Calculated properties

When a germanium substitutional on tin in a sheet of SnPtO$_{4}$ (16.7% Ge) is calculated with DFT-r2SCAN, the ionization energy is 7.72 eV.

We ran DFT-r2SCAN on the Pb$_{3}$SnSSe$_{3}$ (010) surface (#8) (8.5 Å film) and found that its calculated band gap is 1.35 eV.

We ran PET-MAD-S 1.6 (machine-learned potential) on Sr$_{2}$Zn$_{3}$Al (#187) and found that its volume is 25.5 Å³/atom.

When the ordered Ge$_{0.75}$Si$_{0.25}$ (010) surface (#11) (11.8 Å film, hydrogen-capped) is calculated with DFT-HSE06, the calculated smallest direct gap is 1.737 eV and the surface energy relative to the bulk and H2 molecules is 0.245 J/m².

We ran DFT-r2SCAN on Hf2CoGe2 (Cmmm) and found that its density of states within about 0.4 eV of the Fermi level is 0.433 states/eV per atom.

When MoPt6Ni5 (Immm) is calculated with DFT-PBEsol, the lowest optical phonon at the zone centre (negative if imaginary) is 84.09 cm⁻¹.

When a neutral Cr vacancy in a sheet of LiCrBr4 (36-atom cell, from the pure elements) is calculated with DFT-PBEsol, the defect formation energy is 4.30 eV.

We ran DFT-r2SCAN on the SrAu$_{2}$Sn$_{2}$ (100) surface (#129) (9.3 Å film) and found that its surface energy is 0.66 J/m2.

We ran mBEEF on ordered Cd$_{0.25}$Zn$_{0.75}$Se$_{0.5}$Te$_{0.5}$ (#8) (remark: doubtful: it includes the strain energy of another functional's geometry) and found that its energy of formation is -0.60 eV/atom.

When a sulfur substitutional on antimony in LiMnSb (#129) (1 in 8) is calculated with DFT-HSE06 (remark: doubtful), the net spin moment of the cell is 0.000 μB and the largest spin moment on one atom is 4.352 μB.

When the (010) surface of TaNbAu2 (Cmm2) (6.3 Å film) is calculated with optB88-vdW (remark: doubtful: it includes the strain energy of another functional's geometry), the surface energy is 2.03 J/m2.

We ran HSEsol on the Ta$_{2}$AuAl (110) surface (#99) (4.0 Å film) and found that its density of states within about 0.2 eV of the Fermi level is 0.672 states/eV per atom.